DFT results

r2SCAN+rVV10 gives C8H5ClN2O2 (space group P21/c) a Cl-site Vzz of 35.2 ×10²¹ V/m², a Cl quadrupolar asymmetry parameter ηQ of 0.13, a magnitude of CQ(Cl) of 69.5 MHz and a highest zero-field quadrupole resonance frequency of the Cl nuclei of 34.8 MHz.

r²SCAN gives CeCo2Ge2 (space group I4/mmm) a Co-site Vzz of -1.29 ×10²¹ V/m², a Co quadrupolar asymmetry parameter ηQ of 0.00, a magnitude of CQ(Co) of 13.1 MHz, a highest zero-field quadrupole resonance frequency of the Co nuclei of 2.80 MHz, a Ge-site Vzz of 9.13 ×10²¹ V/m² and a Ge quadrupolar asymmetry parameter ηQ of 0.00.

r²SCAN gives AgNbSe2 (space group P63/mmc) an Ag-site Vzz of -16.9 ×10²¹ V/m², an Ag quadrupolar asymmetry parameter ηQ of 0.00, a Nb-site Vzz of -5.02 ×10²¹ V/m², a Nb quadrupolar asymmetry parameter ηQ of 0.00, a magnitude of CQ(Nb) of 38.9 MHz and a highest zero-field quadrupole resonance frequency of the Nb nuclei of 6.48 MHz.

r2SCAN+rVV10 predicts that C7H17NaO10 (space group P21) has a Na-site Vzz of -0.60 ×10²¹ V/m², a Na quadrupolar asymmetry parameter ηQ of 0.69, a magnitude of CQ(Na) of 1.52 MHz and a highest zero-field quadrupole resonance frequency of the Na nuclei of 0.819 MHz.